Formula, Symmetry, Method, Result
Y2Sn3, P4/m, DFT-r2SCAN, intensity reflection coefficient at 450 nm 59 %; intensity reflection coefficient at 550 nm 59 %; intensity reflection coefficient at 633 nm 60 %; intensity reflection coefficient at 650 nm 60 %
Fe₂Pt₅Ga, Pbam, DFT-r2SCAN, DOS at EF with SOC 0.45 per eV per atom